magnesium zinc oxide MgZn₃O₄ [Cm] | PBE+D3 | electron effective mass 0.20 m_e
Al₄Se₃S [P3m1], +1.5% biaxial strain in the (0001) plane | PBE+D3(BJ) | electron effective mass 0.70 m_e
copper(I) selenide [Pn3̄m] | GLLB-SC | electron effective mass 0.29 m_e
Sr3Nb2O8 [R-3m] | r²SCAN | electron effective mass 0.45 m_e
hafnia [Pbcn], at 6 GPa | GGA-PBE | electron effective mass 1.01 m_e
strontium titanium tin oxide Sr₂TiSnO₆ [Pmm2] | r²SCAN (remark: doubtful) | electron effective mass 1.04 m_e
yttrium scandium indium nitride YSc₂InN₄ [I4/mmm] | GGA-PBEsol | electron effective mass 0.30 m_e
SnSi₂CO₈ [C2] | GGA-PBEsol | electron effective mass 0.62 m_e